Crystal	Space group	System	Method	Remark	Result	experiment
NbZrS4	No. 10	-	r2SCAN+D3(BJ)	-	average DOS within approximately ±0.2 eV of the Fermi level 0.409 states/eV per atom	-
Ne (neon)	No. 229	-	GW (G0W0@PBEsol)	-	calculated band gap Eg 19.6 eV	Ne (solid, Fm-3m): band gap = 21.6 eV
Ga2Al2NP3	P3m1	-	PET-OMat-S (machine-learned potential)	-	lowest zone-centre optic mode frequency (negative when imaginary) 63.94 cm⁻¹	-
In4GaB2As7	Imm2	-	MACE-MPA-0 (machine-learned potential)	-	formation energy per atom 0.0 eV/atom	-
HgZnSSe	R3m	-1.5% biaxial strain in the (0001) plane	PET-MAD-S 1.6+D3(BJ) (machine-learned potential)	without LO-TO splitting	ω_max(Γ) 280 cm⁻¹	-
InGa3PSb3	P3m1	-	DFT-PBEsol	-	formation energy per atom -0.1 eV/atom	-
CaCePd2As2	Pmma	-1.6% uniaxial strain along [001]	DFT-PBEsol	-	net spin moment 0.0 Bohr magnetons per atom	-
Ga6NiSr	No. 123	lattice fixed to that of CaNiGa6	LDA (VWN)	-	average DOS within approximately ±0.2 eV of the Fermi level 0.269 states/eV per atom	-
ZnCd5SSe5	No. 156	-3% equibiaxial strain in (0001)	DFT-HSE06	-	V/N 26 Å³ per atom	-
Au3Cu2La2	No. 12	pressure: 2 GPa	DFT-r2SCAN	-	R at 589 nm 54.57 %; refractive index at a wavelength of 589 nm 2.612; k (589 nm) 3.155; refractive index at a wavelength of 193 nm 1.352; k (193 nm) 1.931	-
SrAu2	P6/mmm	on the lattice of BaAu2	DFT-HSE06	-	calculated band gap Eg 0.0 eV	-
CCl3F3Si	No. 12	[100] axis strained uniaxially by +2.4%	rVV10	-	harmonic mean of the directional hole effective masses 2.504 m₀; energy difference ΔE with respect to the unstrained lattice 0.551 meV/atom; tension-positive uniaxial stress 0.350 GPa	-
RuCrW2N4	No. 156	-	SevenNet-0 (machine-learned potential)	-	V/N 10 Å³ per atom	-
C10H15N3S8	No. 1	-	rVV10	-	V/N 13 Å³ per atom	-
VW2S4Se2	No. 156	FM ordering	DFT (LDA)	doubtful: it includes the strain energy of another functional's geometry	formation energy per atom -0.9 eV/atom	-
CuAg2SbTe4	No. 82	-	DFT-r2SCAN	-	V/N 31 Å³ per atom	-